DFT results

Q: What does r2SCAN-L give for YZnCuSi2 in I-4m2, #119?
A: The density of states within about 0.2 eV of the Fermi level is 0.308 states/eV per atom.

Task: estimate the hybrid DFT (HSE06) result for Ni2ZnGe in Fm-3m, #225.
Answer: density of states within about 0.2 eV of the Fermi level 0.320 states/eV per atom and mean Fermi velocity 9.551 10⁵ m/s

Task: estimate the BEEF-vdW result for ScPdAg in Cmcm, #63 ([010], [100] shear strain component = +4.5%).
Answer: density of states within about 0.2 eV of the Fermi level 0.524 states/eV per atom, energy relative to the unstrained cell 6.082 meV/atom and shear stress 2.354 GPa

Task: estimate the BEEF-vdW result for Mg4Rh3Ir in R-3m.
Answer: density of states within about 0.2 eV of the Fermi level 0.704 states/eV per atom

Task: estimate the DFT (PBEsol) result for Sc4Ir2Au in R-3m, #166.
Answer: density of states within about 0.2 eV of the Fermi level 0.499 states/eV per atom, shear modulus (Hill average) 48.47 GPa, Young's modulus (Hill average) 129.2 GPa, elastic constant C11 190.1 GPa, elastic constant C12 104.0 GPa and elastic constant C13 96.25 GPa

Q: What does AM05 give for SrCdIn in C2/m, #12?
A: The density of states within about 0.2 eV of the Fermi level is 0.470 states/eV per atom.

Q: What does mTASK give for Hf2IrPd in I4/mmm?
A: The density of states within about 0.2 eV of the Fermi level is 0.665 states/eV per atom and the mean Fermi velocity is 5.399 10⁵ m/s.

Task: estimate the PBEsol+SOC result for MgIr3 in Imm2, #44 (at 3 GPa).
Answer: density of states within about 0.2 eV of the Fermi level 0.522 states/eV per atom and mean Fermi velocity 4.792 10⁵ m/s

Q: What does BLYP give for YTaN2 in R-3m, #166?
A: The density of states within about 0.2 eV of the Fermi level is 0.364 states/eV per atom and the mean Fermi velocity is 5.734 10⁵ m/s.

Task: estimate the DFT (PBEsol) result for IrO2 in P42/mnm (-3.6% biaxial strain in the (110) plane).
Answer: density of states within about 0.2 eV of the Fermi level 0.441 states/eV per atom, Drude plasma energy (mean over directions) 3.984 eV, resistivity times mean free path, ρλ (mean over directions) 11.95 10⁻¹⁶ Ω m², energy relative to the unstrained cell 69.98 meV/atom and mean in-plane stress, positive in tension -31.69 GPa

Task: estimate the vdW-DF3-opt1 result for Au3SbSeTe3 in R3m, #160.
Answer: density of states within about 0.2 eV of the Fermi level 0.596 states/eV per atom

Measurements on MnCo2Sn (Fm-3m) find an ordered moment of 3.6 μB (L2_1, for Mn).
Task: estimate the DFT (LDA) result for L21 MnCo2Sn.
Answer: density of states within about 0.2 eV of the Fermi level 0.344 states/eV per atom, mean Fermi velocity 5.025 10⁵ m/s, spin polarisation near the Fermi level 67.47 % and largest spin moment on one atom 2.993 μB

Q: What does TASK give for NbSi4C5 in I-4m2, #119?
A: The density of states within about 0.2 eV of the Fermi level is 0.325 states/eV per atom.

Q: What does HISS give for LaScCu2 in Fm-3m, #225?
A: The density of states within about 0.2 eV of the Fermi level is 0.512 states/eV per atom.

Task: estimate the hybrid DFT (HSE06) result for Mg2Zn3Al in R-3m, #166 ((0001) in-plane biaxial strain of +1.6%, no out-of-plane cell relaxation).
Answer: density of states within about 0.2 eV of the Fermi level 0.276 states/eV per atom, energy relative to the unstrained cell 4.101 meV/atom and mean in-plane stress, positive in tension 2.146 GPa

Q: What does LAK give for Pd2AuZn3 in P4/mmm, #123 (at 5 GPa)?
A: The density of states within about 0.2 eV of the Fermi level is 0.297 states/eV per atom.

Q: What does OFR2 give for ZrAuCu4 in F-43m, #216?
A: The density of states within about 0.2 eV of the Fermi level is 0.550 states/eV per atom.

Task: estimate the hybrid DFT (HSE06) result for IrPdCuAl in F-43m, #216.
Answer: density of states within about 0.2 eV of the Fermi level 0.271 states/eV per atom, mean Fermi velocity 7.392 10⁵ m/s, shear modulus (Hill average) 83.56 GPa, Young's modulus (Hill average) 221.0 GPa, elastic constant C11 276.4 GPa and elastic constant C12 173.4 GPa

Q: What does rVV10 give for ordered AgBr1.5Cl0.5 in Pm, #6?
A: The density of states within about 0.2 eV of the Fermi level is 0.692 states/eV per atom, the shear modulus (Hill average) is 8.03 GPa, the Young's modulus (Hill average) is 21.75 GPa and the Poisson's ratio (Hill average) is 0.354.

Q: What does DFT (r2SCAN) give for full-Heusler FeCo2Ga (under uniaxial strain of +1.5% in the [111] direction, other dimensions fixed)?
A: The density of states within about 0.2 eV of the Fermi level is 0.437 states/eV per atom, the mean Fermi velocity is 4.593 10⁵ m/s, the spin polarisation near the Fermi level is -15.83 %, the largest spin moment on one atom is 2.975 μB, the energy relative to the unstrained cell is 3.114 meV/atom and the uniaxial stress, positive in tension is 5.489 GPa.

Q: What does hybrid DFT (HSE06) give for LaMg2Zn2 in I4/mmm, #139?
A: The density of states within about 0.2 eV of the Fermi level is 0.640 states/eV per atom.

Task: estimate the hybrid DFT (HSE06) result for HfAu4Zn in Cmmm, #65.
Answer: density of states within about 0.2 eV of the Fermi level 0.268 states/eV per atom

Task: estimate the DFT (r2SCAN) result for ZnSiAs2 in R3m (at 3 GPa).
Answer: density of states within about 0.2 eV of the Fermi level 0.098 states/eV per atom

Task: estimate the hybrid DFT (HSE06) result for Mg5PdAl in P4/mmm, #123.
Answer: density of states within about 0.2 eV of the Fermi level 0.293 states/eV per atom